DFT results

HfMnSi (I4/mmm)
functional: r²SCAN
magnitude of the Mn spin magnetic moment with spin-orbit coupling: 2.50 μ_B